First-principles data

rock salt-type ZnO:Mg (8.33% of cations), zero pressure, one Zn44Mg4O48 SQS by DFT-LDA (remark: the same calculation in r2SCAN+rVV10 missed its lab check) -> energy relative to the wurtzite phase 175.9 meV per formula unit
layered hexagonal (held flat) GaN with Y on 50% of the cation sites, stress-free, one quasi-random Ga24Y24N48 cell by DFT-LDA (remark: not checked against measurements) -> energy relative to the wurtzite phase 127.2 meV per formula unit
planar-constrained hexagonal h-AlN with 41.7% of the cations replaced by In, zero pressure, one Al28In20N48 SQS by HSE06 on r2SCAN+rVV10 geometries (remark: not checked against measurements) -> energy relative to the wurtzite phase 353.3 meV per formula unit
zinc blende AlN with Lu on 50% of the cation sites, stress-free, one quasi-random Al24Lu24N48 cell by HSE06 on r2SCAN+rVV10 geometries (remark: not checked against measurements) -> energy relative to the wurtzite phase 151.8 meV per formula unit
zinc blende Al0.67Sc0.33N with O on 12.5% of the anion sites and compensating vacancies on 4.17% of the cation sites, stress-free, one quasi-random Al30Sc16N42O6 cell by DFT-LDA (remark: not checked against measurements) -> energy relative to the wurtzite phase 109.3 meV per formula unit
AlN:Ca,V (4.17 and 2.08 cat%, respectively), layered hexagonal structure with the layers fixed flat, zero pressure, one Al45Ca2VN48 SQS by r2SCAN+rVV10 (remark: not checked against measurements) -> energy relative to the wurtzite phase 200.6 meV per formula unit
cubic zinc-blende AlN with 8.33% of the cations substituted by In, zero pressure, one Al44In4N48 SQS by DFT (r2SCAN) (remark: not checked against measurements) -> energy relative to the wurtzite phase 40.7 meV per formula unit
cubic zinc-blende Ga0.75Sc0.25N with 16.7% of the cations substituted by Y, zero pressure, one Ga28Sc12Y8N48 SQS by DFT (r2SCAN) (remark: not checked against measurements) -> energy relative to the wurtzite phase 79.3 meV per formula unit
zinc blende ZnO with Mg on 41.7% of the cation sites, stress-free, one quasi-random Zn28Mg20O48 cell by DFT (r2SCAN) (remark: not checked against measurements) -> energy relative to the wurtzite phase 32.1 meV per formula unit
cubic zinc-blende GaN with 16.7% of the cations substituted by Yb, zero pressure, one Ga40Yb8N48 SQS by DFT (r2SCAN) (remark: not checked against measurements) -> energy relative to the wurtzite phase 42.9 meV per formula unit
rock salt-type Al0.67Sc0.33N:In (16.7% of cations), zero pressure, one Al24Sc16In8N48 SQS by HSE06 on r2SCAN+rVV10 geometries (remark: the same calculation in r2SCAN+rVV10 missed its lab check) -> energy relative to the wurtzite phase 195.0 meV per formula unit
zinc blende GaN co-doped with 8.33% Zn and 8.33% Ti on the cation sites, zero pressure, one Ga40Zn4Ti4N48 SQS by HSE06 on r2SCAN+rVV10 geometries (remark: not checked against measurements) -> energy relative to the wurtzite phase 5.1 meV per formula unit
cubic zincblende AlN having O on 12.5% of its anion sites and compensating vacancies on 4.17% of its cation sites, fully relaxed Al46N42O6 supercell by r2SCAN+rVV10 (remark: not checked against measurements) -> energy relative to the wurtzite phase 50.8 meV per formula unit
cubic rocksalt (B1) AlN with calcium and hafnium substituting 8.33% and 8.33% of the cations, respectively, zero pressure, one Al40Ca4Hf4N48 SQS by DFT-LDA (remark: the same calculation in r2SCAN+rVV10 missed its lab check) -> energy relative to the wurtzite phase 167.1 meV per formula unit
cubic zinc-blende GaN with 33.3% of the cations substituted by Lu, zero pressure, one Ga32Lu16N48 SQS by DFT (r2SCAN) (remark: not checked against measurements) -> energy relative to the wurtzite phase 62.0 meV per formula unit
cubic zinc-blende GaN with 4.17% of the cations substituted by La, zero pressure, one Ga46La2N48 SQS by HSE06 on r2SCAN+rVV10 geometries (remark: not checked against measurements) -> energy relative to the wurtzite phase 24.7 meV per formula unit
(Mg, O)-codoped rock-salt GaN with 2.08% of the cations replaced by Mg and 2.08% of the anions by O, zero pressure, one Ga47MgN47O SQS by r2SCAN+rVV10 (remark: this method missed its lab check) -> energy relative to the wurtzite phase 851.6 meV per formula unit
rock salt AlN with Be on 12.5% of the cation sites and compensating vacancies on 4.17% of the N sites, stress-free, one quasi-random Al42Be6N46 cell by r2SCAN+rVV10 (remark: this method missed its lab check) -> energy relative to the wurtzite phase 325.6 meV per formula unit
layered hexagonal (held flat) GaN with Mg on 25% of the cation sites and Zr on 25% of the cation sites, stress-free, one quasi-random Ga24Mg12Zr12N48 cell by DFT (r2SCAN) (remark: not checked against measurements) -> energy relative to the wurtzite phase 129.3 meV per formula unit
planar-constrained hexagonal h-AlN with 41.7% of the cations replaced by Lu, zero pressure, one Al28Lu20N48 SQS by HSE06 on r2SCAN+rVV10 geometries (remark: not checked against measurements) -> energy relative to the wurtzite phase 129.6 meV per formula unit
rock salt-type ZnO:Be (8.33% of cations), zero pressure, one Zn44Be4O48 SQS by r2SCAN+rVV10 (remark: this method missed its lab check) -> energy relative to the wurtzite phase 221.4 meV per formula unit
layered hexagonal (held flat) Al0.75Sc0.25N with P on 8.33% of the anion sites, stress-free, one quasi-random Al36Sc12P4N44 cell by r2SCAN+rVV10 (remark: not checked against measurements) -> energy relative to the wurtzite phase 216.3 meV per formula unit
vacancy-compensated Ti-doped rocksalt Zn0.67Mg0.33O (Ti on 2.08% and vacancies on 2.08% of all cation sites), zero pressure, one Zn30Mg16TiO48 SQS by DFT-LDA (remark: the same calculation in r2SCAN+rVV10 missed its lab check) -> energy relative to the wurtzite phase 11.9 meV per formula unit
planar-constrained layered hexagonal phase of AlN with lanthanum occupying entire c-axis columns at a cation fraction of 8.33%, fully relaxed Al44La4N48 supercell by HSE06 on r2SCAN+rVV10 geometries (remark: not checked against measurements) -> energy relative to the wurtzite phase 293.2 meV per formula unit